Calculated properties

r²SCAN with spin-orbit coupling predicts that chalcopyrite ZnGeAs$_2$ has a r2SCAN overall share of valence-band-edge spins along a single axis of 50 %, a CBM spin splitting (r2SCAN) of 0.000 meV, a linear spin-splitting coefficient at the conduction band minimum (r2SCAN) of 0.03 eV Å, a relative weight of the Rashba component in the r2SCAN conduction-band-edge spin texture of 0.00 % and a ΔE$_{valley}$ (VBM, r2SCAN) of 0.000 meV.